Simulation summary

amorphous InGaZnO$_{4}$ with a low mass density of 5.53 g cm⁻³, O atom (of a hydroxyl; neighbours In at 2.12 Å (which has 6 O), In at 2.23 Å (5 O), In at 2.58 Å (5 O); H at 0.978 Å; 0.98 Å from the defect) at interstitial H (charge -1; as a hydroxyl; nearest metals Ga at 2.4 Å, In at 2.6 Å, In at 2.7 Å, Ga at 2.7 Å and Ga at 2.9 Å) / LAK on r²SCAN geometries (remark: such values missed their lab check; a learned potential made the glass; metals trap two of the electrons, and in HSE06 such forms are almost never as stable as charge +1; the sign means little, as η is near 1) / ¹⁷O quadrupole coupling constant (C_Q): -5.30 MHz / quadrupolar asymmetry: 0.80